DFT results

| Formula | System | Method | Distance from Co to the nearest O donor atom of the ligand [Å] | Longest bond length from Co to the ligand's O [Å] | min. Co–water bond length [Å] | Co–H2O bond length (max) [Å] |
|---|---|---|---|---|---|---|
| [Co(CO₃)(H₂O)₄] in aqueous solution | distorted octahedral, quartet, ligand bound by 2 O; ligand, in any protonation state: carbonate | B3LYP-D4/C-PCM with no outer waters | 2.088 | 2.094 | 2.132 | 2.168 |
| aqueous-phase [Co(HO₂)₃(H₂O)₃]− | octahedral, quartet, ligand bound by 3 O, protonated at O ×3; ligand, in any protonation state: peroxide | B3LYP-D4/C-PCM with no outer waters | 1.986 | 2.099 | 2.251 | 2.269 |